compound & space group & functional & result \\
\hline
orthorhombic Ba$_2$Ag$_5$Al$_5$ & Amm2, #38 & r2SCAN meta-GGA & bulk resistivity times mean free path along the axis where the product is largest 32.1 ×10⁻¹⁶ Ω m² \\
monoclinic Sc$_6$Si$_2$AsSe$_3$ & C2/m, #12 & r2SCAN meta-GGA & volume 20.6 Å^3/atom \\
triclinic Mn$_3$Fe$_2$Sn(PO$_4$)$_6$ & P1, #1 & r²SCAN+U & energy offset ΔE to the next same-spin valence band 0.07 eV; E$_{VBM}$ − E$_{VBM}$(opposite spin) 0.01 eV \\
rhombohedral Na$_4$Sc$_3$CrTe$_8$ & R$\bar{3}$m, #166 & r²SCAN+rVV10 & Cr quadrupolar coupling constant C$_Q$ (absolute value) 1.45 MHz; max. NQR freq. (Cr) 0.727 MHz \\
monoclinic Lu$_2$ZnO$_4$ & C2/m, #12 & r²SCAN + spin-orbit coupling & valence-band spin splitting Δ$_v$ 0.00 meV; linear spin-splitting coefficient for holes 0.00 eV Å; spin splitting of the conduction band 0.00 meV; conduction-band spin-splitting constant α 0.00 eV Å \\
triclinic Ag$_2$Cr$_2$O$_7$ & P$\bar{1}$, #2 & r2SCAN meta-GGA & elastic tensor component C$_{44}$ 18.2 GPa; elastic tensor component C$_{55}$ 18.2 GPa; elastic tensor component C$_{66}$ 19.6 GPa; elastic tensor component C$_{14}$ 7.2 GPa; elastic tensor component C$_{15}$ 7.2 GPa; elastic tensor component C$_{16}$ -13.9 GPa \\
orthorhombic RbYbBr$_3$ & Pnma, #62 & r²SCAN+rVV10 & per-atom electron population of the occupied Br(4p) states 5.5; band center ε_4p − E$_{VBM}$ of occupied Br states -5.25 eV \\
monoclinic KNaPu$_2$Br$_8$ & P2/m, #10 & r²SCAN+U & E$_{form}$ -1.93 eV per atom \\